According to sX-LDA, MgHfPtZn (F-43m) has a density of states within about 0.4 eV of the Fermi level of 0.410 states/eV per atom.